Computed values

According to vdW-DF-cx, cubic Co3PtN (Pm-3m) (+2% biaxial strain parallel to (001), zero out-of-plane strain) has a net spin moment of 1.02 μB/atom.
At the N12 level, monoclinic In3Al4SbAs6 (Cm) shows an effective mass of electrons of 0.06 m₀.
According to DFT-PBEsol, tetragonal Ti4GaSi (I422) has a formation energy per atom of -0.54 eV/atom.
According to SevenNet-0 (machine-learned potential), orthorhombic WMoRu5Ag (Amm2) has a cell volume per atom of 15.1 Å^3/atom.
According to DFT-PBEsol, orthorhombic MnAlF5 (Immm) (+2.4% biaxial strain parallel to (100), zero out-of-plane strain) has a lowest optical phonon frequency at Γ (imaginary shown as negative) of 86.82 cm^-1.
According to MACE-MPA-0+D3(BJ) (machine-learned potential), tetragonal ordered Sc0.5In0.5N (P4/nmm) has an elastic modulus C44 of 117.3 GPa, a VRH Poisson's ratio of 0.244, a longitudinal acoustic velocity (polycrystalline average) of 7.109 km/s, a polycrystalline transverse sound velocity of 4.135 km/s and a θD from the mean sound velocity of 597.3 K.
At the DFT-PBEsol level, tetragonal Sr2AlBiO6 (I4/m) shows an effective mass of electrons of 0.38 m₀.
At the DFT (LDA) level, monoclinic MgAl2SeS3 (Cm) (remark: doubtful) shows a hole effective mass mh* harmonically averaged over directions of 0.873 m₀.